First-principles data

With MACE-MPA-0 (machine-learned potential), we obtain for VNb (space group Imma) (remark: doubtful: it relaxed to a cell whose proportions differ from the given one's by over 8%) a volume of 16.0 Å³/atom.
With DFT (PBEsol), we obtain for Hf2Ti2O (space group P4/mmm, tetragonal) (+2% uniaxial strain along [110]) a lowest optical phonon at the zone centre (negative if imaginary) of 129.3 cm⁻¹.
With MS-PBEl, we obtain for Ba2AlTaO6 (space group P4/mmm, tetragonal) (remark: doubtful) a hole mass (harmonic mean over directions) of 1.424 m_e.
Calculations on Rb2CdGeS4 (space group I-4, tetragonal) with AM05 yield a volume of 29.1 Å³/atom.